DFT results

r2SCAN run on cubic Zr6GaBi in Pm-3, yttrium at the zirconium position, 1 in 24 finished: unit-cell parameter a = 5.620 Å, average distance from the dopant site to its 14 nearest neighbors = 3.316 Å, lattice volume change on a per-atom basis = 1.053 %
r2SCAN run on tetragonal Rh4InSe8 in I-4m2 finished: unit-cell parameter a = 7.496 Å, lattice constant c = 10.61 Å
r2SCAN run on tetragonal PdTi2Ge2 in P4/mbm, lead at the germanium position, 25% Pb finished: unit-cell parameter a = 6.657 Å, lattice constant c = 3.825 Å, average distance from the dopant site to its 9 nearest neighbors = 2.817 Å, lattice volume change on a per-atom basis = 7.738 %
r2SCAN run on rhombohedral BaBiO3 in R-3, Ga substituting for Bi (site 1 of 2), 1 in 6 finished: unit-cell parameter a = 6.052 Å, lattice constant c = 14.86 Å, average distance from the dopant site to its 6 nearest neighbors = 2.046 Å, lattice volume change on a per-atom basis = -5.223 %
r2SCAN run on monoclinic Ni5Si2 in P2/m, gold at the nickel position (11-fold site), 1 in 20 finished: unit-cell parameter a = 5.699 Å, lattice constant b = 4.905 Å, lattice constant c = 6.294 Å, average distance from the dopant site to its 11 nearest neighbors = 2.614 Å, lattice volume change on a per-atom basis = 2.616 %
r2SCAN run on cubic Co4InO8 in F-43m, rhodium at the cobalt position, 1 in 8 finished: unit-cell parameter a = 8.216 Å, average distance from the dopant site to its 6 nearest neighbors = 2.020 Å, lattice volume change on a per-atom basis = 2.466 %
r2SCAN run on monoclinic Ba2HfS4 in P21/m, chlorine at the sulfur position (site 1 of 3), 1 in 16 finished: unit-cell parameter a = 7.291 Å, lattice constant b = 7.048 Å, lattice constant c = 8.764 Å, mean nearest-neighbor distance d_NN of the dopant site = 2.466 Å, lattice volume change on a per-atom basis = -0.296 %
r2SCAN run on hexagonal ZrO in P-62m, Sc substituting for Zr (6-fold site), 16.7% Sc finished: unit-cell parameter a = 5.311 Å, lattice constant c = 3.125 Å, average distance from the dopant site to its 6 nearest neighbors = 2.239 Å, lattice volume change on a per-atom basis = -1.131 %